First-principles data

| Crystal | Case | Functional | Remark | Segregation energy from its most stable site in bulk Ru (negative if bound) (most stable site) [eV] |
|---|---|---|---|---|
| C at a (101̄2)[12̄10] STGB in hcp Ru | with 1.46 solute atoms per square nanometre | r2SCAN | this method missed its lab check | -0.82 |